First-principles data

When MgCd3F8 (space group #71) is calculated with SevenNet-l3i5+D3(BJ) (machine-learned potential), the enthalpy of formation is -2.6 eV/atom.

When Sn3Si5Ge8 (space group R3m) is calculated with PBEsol, the enthalpy of formation is 0.1 eV/atom.

When Lu2Al2GaN5 (space group #166) is calculated with PBEsol (remark: without LO-TO splitting), the highest optical phonon frequency at Γ is 705 1/cm.

When Hg2Zn4S3Se3 (space group #156) (ε_[0001] = -2%, uniaxial) is calculated with LDA, the mean atomic volume is 22 Å3/atom.

When BaMgAl (space group #139) (ε_[110] = -2%, uniaxial) is calculated with r2SCAN+SOC, the density of electronic states g(E) within roughly 0.2 eV on either side of the Fermi level is 0.626 states/eV per atom, the total energy per atom referenced to zero strain is 1.851 meV atom⁻¹ and the σ_uniaxial (tensile > 0) is -0.961 GPa.

When Ti2SnS2Se4 (space group #156) is calculated with r2SCAN+D3(BJ), the theoretical density is 4.890 g cm⁻³, the mean NN distance is 2.544 Å, the unit cell dimension a is 3.594 Å, the cell parameter along the c axis is 18.05 Å and the average nearest-neighbor distance at the 6-coordinate Ti site is 2.535 Å.

When B5N3PAs (space group #44) is calculated with mBEEF, the mean atomic volume is 8 Å3/atom.

We ran MS-B86bl on SrScAg2 (space group P4/mmm) and found that its calculated Eg is 0.0 eV.

When Lu2TeS (space group #160) (in the unit cell of Sc2TeS) is calculated with r2SCAN, the density of electronic states g(E) within roughly 0.2 eV on either side of the Fermi level is 0.119 states/eV per atom.

We ran SevenNet-0 (machine-learned potential) on KBC (space group #194) (remark: doubtful: it relaxed to a cell whose proportions differ from the given one's by over 8%; without LO-TO splitting) and found that its highest optical phonon frequency at Γ is 906 1/cm.

We ran r2SCAN on Mg2GeSiN4 (space group I-4) and found that its theoretical density is 3.832 g cm⁻³, its mean NN distance is 1.851 Å, its unit cell dimension a is 4.637 Å, its cell parameter along the c axis is 8.277 Å and its average nearest-neighbor distance at the 4-coordinate Mg site is 2.088 Å.

When MgHgGe2As3P (space group P1) is calculated with HSE06, the enthalpy of formation is -0.2 eV/atom.

We ran HSEsol on KNaMg2Si4O10F2 (space group C2/m) (-4.5% uniaxial strain along [100]) and found that its calculated minimum direct band gap is 7.159 eV.

When Mn6Bi3SeS2 (space group #12) is calculated with SevenNet-l3i5 (machine-learned potential), the enthalpy of formation is -0.1 eV/atom.

We ran DD-r2SCANH on AgInGeSe4 (space group I-4) (+1.5% uniaxial strain along [001], other dimensions held) and found that its calculated minimum direct band gap is 2.112 eV.

When Mg2Zn3CdS2Se4 (space group #1) (-4.5% biaxial strain in (100), no Poisson relaxation) is calculated with r2SCAN, the total energy per atom referenced to zero strain is 45.72 meV atom⁻¹ and the mean in-plane normal stress in the tension-positive convention is -7.509 GPa.